Simulation summary

V_O + 2H defect complex in low-density amorphous InGaZnO4 (5.53 g cm⁻³) by r2SCAN (remark: a learned potential made the glass; not checked against measurements) => reaction energy per H for filling the vacancy with H from H2(g), standard deviation over sites (q = 0 empty, q = 0 filled, EF at CBM) 0.32 eV, reaction energy per H for filling the vacancy with H from H2(g), standard deviation over sites (q = +2 empty, q = 0 filled, EF at CBM) 0.36 eV
an O vacancy holding two H in amorphous In-Ga oxide (In:Ga = 2:1) by DD-PBE0 (remark: a learned potential made the glass; not checked against measurements; only 4 of 8 sites gave a value) => reaction energy per H for filling the vacancy with H from H2(g), standard deviation over sites (q = 0 empty, q = 0 filled, EF at CBM) 0.21 eV, reaction energy per H for filling the vacancy with H from H2(g), standard deviation over sites (q = +2 empty, q = 0 filled, EF at CBM) 0.19 eV
O vacancy holding two H in amorphous In-Ga-Zn oxide (In:Ga:Zn = 2:1:2) by r2SCAN (remark: a learned potential made the glass; not checked against measurements) => reaction energy per H for filling the vacancy with H from H2(g), standard deviation over sites (q = 0 empty, q = 0 filled, EF at CBM) 0.19 eV, reaction energy per H for filling the vacancy with H from H2(g), standard deviation over sites (q = +2 empty, q = 0 filled, EF at CBM) 0.28 eV
O vacancy occupied by a single H atom in amorphous In-Sn-Zn-O (In:Sn:Zn = 3:1:2) by r2SCAN (remark: a learned potential made the glass; not checked against measurements) => reaction energy per H for filling the vacancy with H from H2(g), standard deviation over sites (q = 0 empty, q = +1 filled, EF at CBM) 0.38 eV, reaction energy per H for filling the vacancy with H from H2(g), standard deviation over sites (q = +2 empty, q = +1 filled, EF at CBM) 0.43 eV
O vacancy occupied by a single H atom in amorphous In-Ga-Zn-O (In:Ga:Zn = 5:1:3) by HSE06 (remark: a learned potential made the glass; not checked against measurements) => reaction energy per H for filling the vacancy with H from H2(g), standard deviation over sites (q = 0 empty, q = +1 filled, EF at CBM) 0.33 eV, reaction energy per H for filling the vacancy with H from H2(g), standard deviation over sites (q = +2 empty, q = +1 filled, EF at CBM) 0.27 eV
V_O+H complex in a-InZnO with In:Zn = 1:3 by DD-PBE0 (remark: a learned potential made the glass; not checked against measurements) => reaction energy per H for filling the vacancy with H from H2(g), standard deviation over sites (q = 0 empty, q = +1 filled, EF at CBM) 0.29 eV, reaction energy per H for filling the vacancy with H from H2(g), standard deviation over sites (q = +2 empty, q = +1 filled, EF at CBM) 0.38 eV
one H trapped in an O vacancy in amorphous In2O3 by HSE06 (relaxed in HSE06) (remark: a learned potential made the glass; not checked against measurements) => reaction energy per H for filling the vacancy with H from H2(g), standard deviation over sites (q = +2 empty, q = +1 filled, EF at CBM) 0.35 eV
O vacancy holding two H in amorphous In-Ga-Zn oxide (In:Ga:Zn = 10:1:1) by HISS (remark: a learned potential made the glass; not checked against measurements) => reaction energy per H for filling the vacancy with H from H2(g), standard deviation over sites (q = 0 empty, q = 0 filled, EF at CBM) 0.29 eV, reaction energy per H for filling the vacancy with H from H2(g), standard deviation over sites (q = +2 empty, q = 0 filled, EF at CBM) 0.35 eV
O vacancy holding two H in amorphous In-Ga-Zn oxide (In:Ga:Zn = 3:2:1) by DD-PBE0 (remark: a learned potential made the glass; not checked against measurements) => reaction energy per H for filling the vacancy with H from H2(g), standard deviation over sites (q = 0 empty, q = 0 filled, EF at CBM) 0.24 eV, reaction energy per H for filling the vacancy with H from H2(g), standard deviation over sites (q = +2 empty, q = 0 filled, EF at CBM) 0.28 eV